{"compound": "AuRuY4", "space_group": "C2/c, no. 15", "method": "r2SCAN meta-GGA", "elastic constant C44 [GPa]": 24.4, "elastic constant C55 [GPa]": 27.0, "elastic constant C66 [GPa]": 21.6, "elastic constant C15 [GPa]": 1.5, "elastic constant C25 [GPa]": -2.0, "elastic constant C35 [GPa]": -10.4}
{"compound": "AlCo3Si5", "space_group": "C2/c, no. 15", "method": "r2SCAN meta-GGA", "dip position in the reflection spectrum [nm]": 490, "reflectivity at the dip wavelength [%]": 29}
{"compound": "NpScYO6", "space_group": "P-31c, no. 163", "method": "HSE06 hybrid DFT", "calculated min. direct gap [eV]": 3.87}
{"compound": "Sr2CaZnN", "space_group": "P4/mmm", "method": "r2SCAN+rVV10", "mean atoms-in-molecules (AIM) charge on Sr [e]": 1.28, "mean atoms-in-molecules (AIM) charge on Ca [e]": 1.32, "mean atoms-in-molecules (AIM) charge on Zn [e]": -1.82, "mean atoms-in-molecules (AIM) charge on N [e]": -2.06}
{"compound": "InHg2RbTe4", "space_group": "I222, no. 23", "method": "HSE06 hybrid DFT", "calculated min. direct gap [eV]": 2.01, "calculated SOC-corrected band gap [eV]": 1.76, "calculated direct band gap with SOC [eV]": 1.76}
{"compound": "Al5Nb", "space_group": "P6_322, no. 182", "method": "r2SCAN meta-GGA", "K0 [GPa]": 118}
{"compound": "Cr2VSi6", "space_group": "C222, no. 21", "method": "r2SCAN meta-GGA", "mean Cr spin magnetic moment including the spin polarization it induces [μ_B]": 0.48}
{"compound": "Sn2Ru2La2N", "space_group": "C2/m, no. 12", "method": "r2SCAN meta-GGA", "shear modulus [GPa]": 41.0, "Young's modulus [GPa]": 107, "lateral contraction ratio ν": 0.30, "volumetric mass density [g/cm³]": 7.96, "hydrostatic bulk modulus [GPa]": 90.4, "A^U": 0.77}
{"compound": "Dy2CeRb3S6", "space_group": "C2/m, no. 12", "method": "r2SCAN+rVV10", "volume per atom [Å^3/atom]": 27.8}
{"compound": "IrMn4Nb", "space_group": "F-43m, no. 216", "method": "r2SCAN meta-GGA", "maximum spin moment within an atomic sphere [μ_B]": 2.95, "energy of the lowest competing magnetic order relative to the lowest altermagnetic order [meV per magnetic atom]": -0.9}
{"compound": "Y5ScRh6", "space_group": "Cmmm", "method": "r2SCAN meta-GGA", "imaginary part of the interband dielectric function at 3 eV": 8.5, "imaginary part of the interband dielectric function at 5 eV": 8.7}
{"compound": "Hf2CBi2", "space_group": "R-3m, no. 166", "method": "r2SCAN+rVV10", "unscreened Drude plasma frequency ħω_p [eV]": 5.78, "minimum unscreened plasma energy over polarizations [eV]": 1.61, "lowest-energy plasmon [eV]": 15.95, "Q_LSP (−ε′/ε″) at 633 nm": 0.17, "total solar absorptance of an opaque surface [%]": 42, "light transmittance τv of a 10 nm layer [%]": 24}